{"formula": "hydroxylated (101) face of α-cristobalite SiO2 with 4.9 OH nm⁻² present as single silanols", "case": "band of the O-H stretch of hydrogen-bonded OH bonded to Ge (mixed with the O-H stretch of hydrogen-bonded OH bonded to Si; the lower in wavenumber of 2 such; one mode per cell) at the reacting site before the step Ge-O-H* + HfCl4 → Ge-O-HfCl3* + HCl (earlier: GeCl4 binds at O-H and loses Cl as HCl, then H2O replaces the grafted group's Cl with OH, releasing HCl (three times)), simulation cell of 1.6 nm²", "xc": "rev-vdW-DF2", "remark": "such values missed their lab check in r2SCAN+rVV10", "harmonic frequency ω [1/cm]": 3201}
{"formula": "hydroxylated MgO(111), with 13.1 bridging OH per nm²", "case": "band of the C-H stretch of CH3 bonded to N (the 3rd highest in wavenumber of 3 such; 6 modes per cell) at the reacting site after the step O-H* + Hf(NMe2)4 → O-Hf(NMe2)3* + HNMe2, 0.9 nm² cell", "xc": "r2SCAN+rVV10", "remark": "such values missed their lab check in r2SCAN+rVV10; the product may have lower forms", "mean harmonic wavenumber weighted by IR intensity [1/cm]": 2862, "Morse-estimated fundamental ν01 [1/cm]": 2733, "harmonic wavenumber ν̃ of the deuterated analogue (D instead of H) [1/cm]": 2074}
{"formula": "a-InGaZnO4 surface at a coverage of 6.9 OH/nm²", "case": "band of the antisymmetric Si-Cl stretch of Cl bonded to Si (2 modes per cell) at the reacting site after the step O-H* + O-Si(SiCl3)Cl2* → (O)2Si(SiCl3)Cl* + HCl (earlier: Si2Cl6 binds at O-H and loses Cl as HCl; SiCl3 = trichlorosilyl), simulation cell of 1.2 nm²", "xc": "r2SCAN+rVV10", "remark": "such values missed their lab check in r2SCAN+rVV10; one small patch, and a learned potential made the glass; the product may have lower forms", "mean harmonic wavenumber weighted by IR intensity [1/cm]": 575, "harmonic wavenumber ν̃ of the deuterated analogue (D instead of H) [1/cm]": 574}
{"formula": "bare Ge(100), with buckled dimers (p(2×2))", "case": "band of the C-H stretch of CH2 bonded to C and N (the lower in wavenumber of 2 such; one mode per cell) at the reacting site after the step Hf(NEtMe)4 → Hf(NEtMe)3* + NEtMe*, 1.3 nm² cell", "xc": "DFT-PBEsol", "remark": "another conformer than in r2SCAN+rVV10; the product may have lower forms", "harmonic frequency ω [1/cm]": 2822}
{"formula": "clean 2×1-reconstructed Si(001) surface", "case": "band of the As-H stretch of AsH2 bonded to Si (the lower in wavenumber of 2 such; one mode per cell) at the reacting site after the step AsH3(g) → AsH2* + H* (at the two atoms of one dimer (bare Si and bare C)), simulation cell of 2.4 nm²", "xc": "r2SCAN+rVV10", "remark": "the product may have lower forms", "harmonic frequency ω [1/cm]": 2132, "Morse-estimated fundamental ν01 [1/cm]": 2051, "harmonic wavenumber ν̃ of the deuterated analogue (D instead of H) [1/cm]": 1517}
{"formula": "wurtzite GaN", "case": "fluorine-fluorine pair (F_{i}–F_{i}), charge -2, Cs symmetry, local vibrational mode: the highest of 3 found about its light atoms, shared by the defect's F and F, in a phonon gap", "xc": "RPBE at r2SCAN's lattice", "remark": "its lab check passed, but had no case like this", "harmonic wavenumber for a supercell of 72 lattice sites with single-k-point sampling [1/cm]": 449}
{"formula": "ZB InP", "case": "nitrogen-oxygen pair (N_{P}–O_{P}), charge -1, C1 but nearly Cs symmetry, local vibrational mode: the 2nd highest of 5", "xc": "DFT-r2SCAN", "harmonic frequency ω [1/cm]": 462, "harmonic wavenumber for a supercell of 64 lattice sites with single-k-point sampling [1/cm]": 462, "harmonic LVM frequency (defect nitrogen as ¹⁵N instead of ¹⁴N) [1/cm]": 447}
{"formula": "bare Ru(0001)", "case": "band of the symmetric C-H stretch of CH3 bonded to Al (one mode per cell) at the reacting site before the step AlMe2* → AlMe* + Me* (earlier: AlMe3 monomer dissociates at its bond to Me), 1.0 nm² cell", "xc": "r2SCAN+rVV10", "remark": "such values missed their lab check in r2SCAN+rVV10; one Me had left the Al atom beforehand, which the equation doesn't show; other bonds also changed, which the equation doesn't show", "harmonic frequency ω [1/cm]": 3003, "Morse-estimated fundamental ν01 [1/cm]": 2875, "harmonic wavenumber ν̃ of the deuterated analogue (D instead of H) [1/cm]": 2154}
{"formula": "(0001)-oriented SiC (4H polytype) with one hydrogen atom bonded to each uppermost silicon atom", "case": "band of the Si-H stretch of SiH bonded to three C (4 modes per cell) at the reacting site after the step Si-H* + Hf(NMe2)4 → Si-Hf(NMe2)3* + HNMe2, simulation cell of 1.0 nm²", "xc": "DFT-PBEsol", "remark": "the product may have lower forms", "mean harmonic wavenumber weighted by IR intensity [1/cm]": 2077}
{"formula": "HfZrO4", "sg": "Pc", "case": "N on O's site next to W on Hf's site, polar orthorhombic phase, Hf and Zr in alternate (001) planes, charge +3, at a 3-fold site of O, C1 symmetry, local vibrational mode: the 2nd highest of 2", "xc": "HSE06 at r2SCAN's lattice", "remark": "its lab check passed, but had no case like this; the structure may be metastable in r2SCAN; may lie within the host's longitudinal optical band", "harmonic frequency ω [1/cm]": 887}
{"formula": "pristine W(110) slab", "case": "band of the W-C stretch of CH bonded to two C and W (mixed with the skeletal bend at CH bonded to two C and three W; bend of CH bonded to two C and W; the higher in wavenumber of 2 such; one mode per cell) at the reacting site after the step RuCp2 → Ru(C5H5)* + C5H5*, simulation cell of 1.1 nm²", "xc": "r2SCAN+rVV10", "remark": "such values missed their lab check in r2SCAN+rVV10; the product may have lower forms", "harmonic frequency ω [1/cm]": 637}
{"formula": "pristine Mo(110) slab", "case": "band of the symmetric Si-C stretch of CH3 bonded to Mo and Si (one mode per cell) at the reacting site before the step F* + SiMe3* → SiMe3F (earlier: SiMe3F dissociates at its bond to F), simulation cell of 1.1 nm²", "xc": "DFT-PBEsol", "remark": "such values missed their lab check in r2SCAN+rVV10", "harmonic frequency ω [1/cm]": 584}
{"formula": "zinc-blende GaAs", "sg": "F-43m", "case": "O on As's site next to Si on As's site, charge 0, Cs symmetry, local vibrational mode: the 4th highest of 6", "xc": "DFT-r2SCAN", "harmonic frequency ω [1/cm]": 388, "harmonic wavenumber after ¹⁶O → ¹⁸O isotopic substitution of the defect's oxygen [1/cm]": 368}
{"formula": "tetragonal SrTiO3", "sg": "#140", "case": "interstitial hydrogen (H_{i}), charge +1, C1 but nearly C2v symmetry, local vibrational mode: the 2nd highest of 2, a bend or wag of H across its bond to O", "xc": "HSE06 at r2SCAN's lattice", "remark": "the perfect host has unstable modes in r2SCAN", "harmonic frequency ω [1/cm]": 966}
{"formula": "TiN(111), with a full layer of O in the places of the next N, and H on one O in three", "case": "band of the Mo-Cl stretch of Cl bonded to Mo (mixed with the motion of the slab's own bonds; one mode per cell) at the reacting site after the step O-H* + MoO2Cl2 → O-MoO2Cl* + HCl, 0.9 nm² cell", "xc": "r2SCAN+rVV10", "remark": "such values missed their lab check in r2SCAN+rVV10; an idealized termination; the product may have lower forms", "harmonic frequency ω [1/cm]": 437, "harmonic wavenumber ν̃ of the deuterated analogue (D instead of H) [1/cm]": 436}
{"formula": "β-Si3N4(0001) functionalized with NH2 at 6.0/nm² and NH at 6.0/nm²", "case": "band of the symmetric N-H stretch of weakly hydrogen-bonded NH2 bonded to Si (5 modes per cell) at the reacting site before the step N-MoF5* + N2H4 → N-MoF4(NHNH2)* + HF (earlier: MoF6 binds at N-H and loses F as HF; one surface proton had also moved), simulation cell of 1.5 nm²", "xc": "r2SCAN+rVV10", "remark": "such values missed their lab check in r2SCAN+rVV10", "mean harmonic wavenumber weighted by IR intensity [1/cm]": 3514, "harmonic wavenumber ν̃ of the deuterated analogue (D instead of H) [1/cm]": 2542}
{"formula": "2H-WS2", "sg": "P63/mmc", "case": "N on S's site next to a vacancy of W, 2H polytype, at the measured lattice, charge 0, Cs symmetry, local vibrational mode: the highest of 2", "xc": "DFT-r2SCAN", "harmonic frequency ω [1/cm]": 675, "harmonic LVM frequency (defect nitrogen as ¹⁵N instead of ¹⁴N) [1/cm]": 657, "harmonic LVM frequency with S-34 replacing one S-32 atom located 1.81 Å from the defect's N atom [1/cm]": 672}
{"formula": "2H-MoS2", "case": "oxygen-phosphorus pair (O_{S}–P_{S}), 2H polytype, at the measured lattice, charge -1, C3v symmetry, local vibrational mode: the 3rd highest of 3, mostly of atoms other than the defect's O and P, in a phonon gap", "xc": "RPBE", "remark": "its lab check passed, but had no case like this", "harmonic frequency ω [1/cm]": 242}
{"formula": "zinc blende GaP", "sg": "#216", "case": "oxygen-silicon pair (O_{P}–Si_{Ga}), charge 0, Cs symmetry, local vibrational mode: the 2nd highest of 6, an asymmetric P-Si-P stretch", "xc": "HSE06 at r2SCAN's lattice", "harmonic wavenumber for a supercell of 64 lattice sites with single-k-point sampling [1/cm]": 501}
{"formula": "hydroxylated m-HfO2(-111) (2.3 terminal OH and 2.3 μ-OH per nm²)", "case": "band of the wag of CH2 bonded to C and Si (mixed with the rock of CH3 bonded to C; one mode per cell) at the reacting site after the step O-H* + Si(nPr)Cl3 → O-Si(nPr)Cl2* + HCl, simulation cell of 1.3 nm²", "xc": "rev-vdW-DF2", "remark": "such values missed their lab check in r2SCAN+rVV10; the product may have lower forms", "harmonic frequency ω [1/cm]": 1179}
{"formula": "cubic Y2O3", "sg": "Ia-3", "case": "interstitial H next to interstitial H, charge 0, C1 symmetry, local vibrational mode: the highest of 6, mainly a stretch of O-H", "xc": "DFT-r2SCAN", "remark": "the structure may be metastable in r2SCAN", "harmonic frequency ω [1/cm]": 3414, "wavenumber ν̃ in the harmonic approximation for ²H on both H sites of the defect [1/cm]": 2486, "harmonic wavenumber after ¹⁶O → ¹⁸O isotopic substitution of one oxygen atom 0.98 Å from the defect's hydrogen [1/cm]": 3403}
{"formula": "wurtzite BeO", "case": "vacancy-hydrogen pair (V_{O}–H_{i}), charge +1, C3v symmetry, local vibrational mode: the 2nd highest of 2", "xc": "RPBE at r2SCAN's lattice", "remark": "the H fills the vacancy; may lie within the host's longitudinal optical band", "harmonic frequency ω [1/cm]": 1106}
{"formula": "Ir(111)-(2×2)-O (fcc hollow, 1/4 ML)", "case": "band of the C-C stretch of CH bonded to two C and Ru (mixed with the bend of CH bonded to two C and Ru; C-C stretch of CH2 bonded to two C; the highest in wavenumber of 4 such; one mode per cell) at the reacting site after the step Ru(EtCp)2 → C14H17Ru* + H* (Ru(EtCp)2 dissociates at a C-H bond of an ethyl's CH3), simulation cell of 1.0 nm²", "xc": "DFT-PBEsol", "remark": "such values missed their lab check in r2SCAN+rVV10; the product may have lower forms", "harmonic frequency ω [1/cm]": 1463}
{"formula": "α-quartz GeO2", "sg": "#152", "case": "vacancy-hydrogen pair (V_{Ge}–H_{i}), charge -1, C1 symmetry, local vibrational mode: the 3rd highest of 5, mostly of atoms other than the defect's H and O, in a phonon gap", "xc": "RPBE at r2SCAN's lattice", "remark": "its lab check passed, but had no case like this", "harmonic wavenumber for a supercell of 72 lattice sites with single-k-point sampling [1/cm]": 749}